DFT results

Crystal & System & Method & Increase in potential energy at t = 1.92 fs [eV] & Increase in potential energy at t = 4.2 fs [eV] & Increase in potential energy at t = 7.23 fs [eV] & Increase in potential energy at t = 11.25 fs [eV] & Increase in potential energy at t = 18.03 fs [eV] \\
\hline
Si(110), with one H on each top Si atom, then modified (added HF: 3.2 per nm²) & recoil ejection of H from the surface, kick along the outward normal to the H atom, which has 1 H-Si bond to the surface and lies 0.03 Å below the highest atom, 1.25 nm² cell at 0 K, one trajectory after a recoil of 4.369 eV & r2SCAN molecular dynamics & 0.82 & 2.17 & 3.14 & 3.56 & 3.83 \\